Computed values

hexagonal 2H-MoS2 (P63/mmc) with S sites 1.56% occupied by N (5.8×10²⁰ dopants/cm³), periodically doped bulk layered solid, neutral dopants, cell held at the pristine r2SCAN+rVV10 size and shape, no spin-orbit interaction
functional: r2SCAN on r2SCAN+rVV10 geometries
remark: the same calculation in HSE06 missed its lab check; the mass is rough, as the band is strongly mixed
hole optical mass: 1.04 m_e
unscreened plasma frequency: 0.875 eV

the reaction Rh(MeCp)(chd)* → Rh(cyclo[CH2CHCHCHCHCH])(MeCp)* + H* on Rh(111) precovered with 7.6 O per nm², 1.57 nm² cell, chd: 1,3-cyclohexadiene
functional: RPBE//rev-vdW-DF2
remark: the layer has a lower arrangement that the search missed; the layer rearranges into a higher form than its reference, and a lower one may exist; the search may have missed a lower arrangement of the layer; any barrier to entering the layer is left out
E_TS − E(gas-phase reactant): 0.97 eV

GaP (gallium phosphide), Cd_Ga–H_i complex, charge -1, spin 1/2, about C3v symmetry, nucleus: Ga with 4 P at 2.35 to 2.37 Å and 1 H at 2.57 Å, 2.57 Å from the atom with the most spin, mean of 3 alike
functional: HSE
remark: this charge is never the stable one; the isotropic part lacks core polarization
gallium-69 contact hyperfine constant: 482 MHz
⁶⁹Ga anisotropic hyperfine parameter b (A∥ = a + 2b): 10.1 MHz

the aqueous cleavage of the Si-Si bond of SiF3-SiH2PH2 (a cluster model of phosphorus-doped silicon) by F⁻, 3 further explicit waters, etchant at 1 mol/L, associative path
functional: ωB97M-V/C-PCM//B3LYP-D4
remark: this method missed its lab check; no saddle was found, so a constrained structure stands in for it
ΔG‡(TS1) vs. separated reactants (Si–F formation, 25 °C): 34.0 kJ/mol

zinc-blende InP (F-43m), Au on In's site, charge +1, spin 3/2, about Td symmetry, nucleus: In with 4 P at 2.56 to 2.57 Å, 8.33 Å from the atom with the most spin, mean of 12 alike
functional: r2SCAN on HSE06 geometries
remark: the ground state is unsure
local spin population from Voronoi analysis: 0.003 electrons

gaseous PdCpH, name: (cyclopentadienyl)hydridopalladium
functional: B2GP-PLYP-D3(BJ)//ωB97X-D3(BJ)
singlet-to-triplet electronic energy change: 0.56 eV

a free-standing (101) film of 5 cation layers cut from tetragonal (P42/nmc) HfO2, indexed on a 3.6 × 3.6 × 5.2 Å cell, with 4 HF taken up on each face per 45 Å² cell
functional: r2SCAN on r2SCAN+rVV10 geometries
remark: not checked against measurements; the bare film is only metastable; it may have no barrier to the lower form; only metastable
average adsorption energy E_ads per HF molecule, referenced to the clean slab (negative if favourable): -1.655 eV

GaAs (gallium arsenide), Be_Ga–Li_i complex, charge 0, C3v symmetry, local vibrational mode: the 3rd highest of 4, 2-fold degenerate
functional: r²SCAN
remark: may depend on the cell's size and k-points
Δω_harm (⁷Li → ⁶Li at the defect): 19.8 cm-1